Zr3Cu2Zn9 (Immm) by r2SCAN → ⟨q_Bader⟩(Zr) 1.49 e, ⟨q_Bader⟩(Cu) -0.42 e, ⟨q_Bader⟩(Zn) -0.40 e
NaBaScBr6 (P-31c) by r²SCAN+rVV10 → ⟨q_Bader⟩(Na) 0.87 e, ⟨q_Bader⟩(Ba) 1.60 e, ⟨q_Bader⟩(Sc) 1.95 e, ⟨q_Bader⟩(Br) -0.74 e
AgScSnTe3 (Cmcm) by r²SCAN+rVV10 → ⟨q_Bader⟩(Ag) -0.02 e, ⟨q_Bader⟩(Sc) 1.68 e, ⟨q_Bader⟩(Sn) 0.80 e, ⟨q_Bader⟩(Te) -0.82 e
Ca3Cr3(PO4)4 (P-1) by r²SCAN+U → ⟨q_Bader⟩(Ca) 1.68 e, ⟨q_Bader⟩(Cr) 1.51 e, ⟨q_Bader⟩(P) 3.87 e, ⟨q_Bader⟩(O) -1.57 e
FeHfSbO6 (P42nm) by r²SCAN+U → ⟨q_Bader⟩(Fe) 2.00 e, ⟨q_Bader⟩(Hf) 2.76 e, ⟨q_Bader⟩(Sb) 3.11 e, ⟨q_Bader⟩(O) -1.31 e
Sc3AuGa5 (P-62m) by r2SCAN → ⟨q_Bader⟩(Sc) 1.49 e, ⟨q_Bader⟩(Au) -1.51 e, ⟨q_Bader⟩(Ga) -0.59 e
HfGa (I41/amd) by r2SCAN → ⟨q_Bader⟩(Hf) 1.36 e, ⟨q_Bader⟩(Ga) -1.36 e
PrPdSn (Pnma) by r2SCAN → ⟨q_Bader⟩(Pr) 1.52 e, ⟨q_Bader⟩(Pd) -1.09 e, ⟨q_Bader⟩(Sn) -0.43 e
Ti4CrAu3 (P4/mmm) by r2SCAN → ⟨q_Bader⟩(Ti) 1.26 e, ⟨q_Bader⟩(Cr) -0.93 e, ⟨q_Bader⟩(Au) -1.37 e
ErAu3Al7 (R-3c) by r2SCAN → ⟨q_Bader⟩(Er) 1.65 e, ⟨q_Bader⟩(Au) -3.75 e, ⟨q_Bader⟩(Al) 1.37 e
La4Cu (I4/m) by r2SCAN → ⟨q_Bader⟩(La) 0.38 e, ⟨q_Bader⟩(Cu) -1.52 e
Nb3CoAl3Ge2 (P-62m) by r2SCAN → ⟨q_Bader⟩(Nb) 0.80 e, ⟨q_Bader⟩(Co) -3.25 e, ⟨q_Bader⟩(Al) 1.63 e, ⟨q_Bader⟩(Ge) -2.02 e